Calculated properties

crystal, case, method, remark, result
Al2O3 on GaN(0001), "Ga vacancy (charge +3; 6.1 Å into the GaN from the interface at the Ga face (0001) of GaN; nearest its centre are N at 0.7 Å, N at 1.6 Å and N at 1.7 Å) in a stack", PBEsol on HSE06 geometries, atoms' shifts narrowly missed their lab check; one small model of the interface; the glass has partly ordered; atoms move off their sites, "initial-state contribution to the defect-induced Ga 2p binding-energy shift ΔEB of an individual atom 3.1 Å from the defect center (algebraically 2nd highest of 4 distinct shifts at that distance) 1.14 eV; initial-state ΔBE(Ga 2p) due to the defect (single atom, highest ΔBE of 4 site types 3.1 Å from defect center) 1.50 eV; initial-state ΔBE(Ga 2p) due to the defect (single atom, lower ΔBE of 2 site types 3.2 Å from defect center) 0.29 eV; initial-state ΔBE(Ga 2p) due to the defect (single atom, higher ΔBE of 2 site types 3.2 Å from defect center) 1.07 eV; defect-induced initial-state N 1s core-level shift for one atom 3.2 Å from the defect center 0.96 eV; change in Ga 2p binding energy on introducing the defect (initial-state model, 2-atom average at 3.3 Å from the defect centre) 1.19 eV"
fully strained Al0.25Ga0.75N on (0001) GaN, "N vacancy (charge -1; 6.2 Å into the GaN from the interface at the N face (000-1) of GaN; nearest its centre are Ga at 1.8 Å, Ga at 1.8 Å and Ga at 1.8 Å) in a stack", PBEsol on HSE06 geometries, atoms' shifts narrowly missed their lab check; one small model of the interface; the alloy is an ordered stand-in, "initial-state contribution to the defect-induced Ga 2p binding-energy shift ΔEB, averaged over 3 atoms 1.8 Å from the defect center (algebraically lower of 2 distinct shifts at that distance) -0.28 eV; initial-state ΔBE(Ga 2p) due to the defect (single atom, higher ΔBE of 2 site types 1.8 Å from defect center) -0.24 eV; change in N 1s binding energy on introducing the defect (initial-state model, 3-atom average at 3.0 Å from the defect centre) -0.19 eV; change in N 1s binding energy on introducing the defect (initial-state model, 2-atom average at 3.1 Å from the defect centre) -0.24 eV; defect-induced initial-state Ga 2p core-level shift for one atom 3.2 Å from the defect center -0.37 eV; change in N 1s binding energy on introducing the defect (initial-state model, 2-atom average at 3.2 Å from the defect centre) -0.42 eV"
amorphous Al2O3 on an amorphous InGaZnO4 substrate, "O vacancy with 2 N in place of 2 O beside it (charge 0; 0.6 Å into the amorphous InGaZnO4 from the interface; nearest its centre are In at 1.5 Å, N at 1.8 Å and N at 1.8 Å) in a stack", PBEsol on HSE06 geometries, atoms' shifts narrowly missed their lab check; one small model of the interface; includes a wider rearrangement of the stack, defect-induced initial-state Ga 2p core-level shift for one atom 3.7 Å from the defect center -0.12 eV; defect-induced initial-state O 1s core-level shift for one atom 3.7 Å from the defect center -0.03 eV; defect-induced initial-state O 1s core-level shift for one atom 4.1 Å from the defect center 0.02 eV; defect-induced initial-state O 1s core-level shift for one atom 4.2 Å from the defect center 0.09 eV; defect-induced initial-state O 1s core-level shift for one atom 4.3 Å from the defect center 0.16 eV; defect-induced initial-state O 1s core-level shift for one atom 4.4 Å from the defect center -0.17 eV
Al2SiO5 on GaN(0001), "Ga dangling bond (backed by three N) with Si in place of the Ga (charge +1; spin moment 1 μB; 1.0 Å into the GaN from the interface at the Ga face (0001) of GaN; nearest its centre are Si at 0.0 Å, N at 1.8 Å and N at 1.8 Å) in a stack", PBEsol on HSE06 geometries, atoms' shifts narrowly missed their lab check; one small model of the interface, "initial-state ΔBE(Ga 2p) due to the defect (single atom, higher ΔBE of 2 site types 3.2 Å from defect center) 0.61 eV; defect-induced initial-state N 1s core-level shift for one atom 3.2 Å from the defect center 0.42 eV; defect-induced initial-state O 1s core-level shift for one atom 3.2 Å from the defect center 0.55 eV; defect-induced initial-state O 1s core-level shift for one atom 3.6 Å from the defect center 0.38 eV; defect-induced initial-state N 1s core-level shift for one atom 3.7 Å from the defect center 0.40 eV"